First-principles data

When Ti2Bi (space group I4/mmm, no. 139) is calculated with DFT-r2SCAN, the formation energy is -0.21 eV per atom.
When ScHf4N4 (space group I4/m) is calculated with DFT-HSE06 (remark: doubtful: it includes the strain energy of another functional's geometry), the formation energy is -1.65 eV per atom.
We ran DFT-r2SCAN on InGa3P3Sb (space group Pm) and found that its formation energy is -0.33 eV per atom.
When Sr3Cu2Ge3 (space group Cmcm, no. 63) is calculated with DFT-PBEsol, the formation energy is -0.46 eV per atom.
We ran N12 on keatite (SiO2) (space group P43212) and found that its formation energy is -2.93 eV per atom. In the lab, SiO2 (low quartz (α-quartz), P3121) shows a formation enthalpy of -910.9 kJ/mol, or -3.147 eV/atom (298 K).
When Ni3AgSn2Bi (space group Cm) is calculated with PET-OMat-S (machine-learned potential), the formation energy is -0.03 eV per atom.
We ran PET-OMat-S (machine-learned potential) on Y2ScAlN4 (space group I-4) and found that its formation energy is -1.46 eV per atom.
We ran AM05 on Mg2AgPd3Al4 (space group P1, no. 1) (remark: doubtful: it includes the strain energy of another functional's geometry) and found that its formation energy is -0.46 eV per atom.